At the r2SCAN meta-GGA level, the (201) facet of Ba1 O5 Pt1 Y2 [P4/mbm] shows a surface energy per unit area of 1.49 J m-2.

According to r²SCAN+rVV10, the (101) facet of AuCd-type MoPt has a surface energy per unit area of 3.32 J m-2.

According to DFT (PBE), the (001) facet of Ba1 Ge2 Ir2 [I4/mmm] has a surface energy per unit area of 0.65 J m-2.

According to r²SCAN+rVV10, the (010) facet of Ca1 Ga1 [Cmcm] has a surface energy per unit area of 0.62 J m-2.

According to DFT (PBE), the (10-11) facet of Ba1 Li1 Pt1 [P63/mmc] has a surface energy per unit area of 0.52 J m-2.

According to DFT (PBE), the (20-21) facet of thorium disilicide [P6/mmm] has a surface energy per unit area of 1.01 J m-2.

At the DFT (PBE) level, the (001) facet of Cr1 Ir1 [Pmma] (no spin) shows a surface energy per unit area of 2.46 J m-2.

At the DFT (PBE) level, the (010) facet of Ba1 Cu8 Sr1 [Cmcm] shows a surface energy per unit area of 0.30 J m-2.

At the r2SCAN meta-GGA level, the (20-21) surface of Ca2RhSi3 [P6/mmm] shows a surface energy per unit area of 1.04 J m-2.

According to r2SCAN meta-GGA, the (101) facet of Ac1 Al1 Pd2 [Pnma] has a surface energy per unit area of 0.94 J m-2.

According to DFT (PBE), the (211) facet of Ba1 Pd1 [Pm-3m] has a surface energy per unit area of 0.44 J m-2.

According to r2SCAN meta-GGA, the (111) surface of BaSm2PdO5 [P4/mbm] (remark: may be polar) has a surface energy per unit area of 1.52 J m-2.

According to DFT (PBE), the (111) facet of γ′-TaCo3 (no spin) has a surface energy per unit area of 2.75 J m-2.

At the DFT (PBE) level, the (010) facet of B2 Ru1 Th1 [Pnma] shows a surface energy per unit area of 2.14 J m-2.

According to DFT (PBE), the (311) facet of cubic Laves phase LaIr2 has a surface energy per unit area of 1.64 J m-2.

At the r²SCAN+rVV10 level, the (110) facet of barium thorate [Pnma] shows a surface energy per unit area of 1.02 J m-2.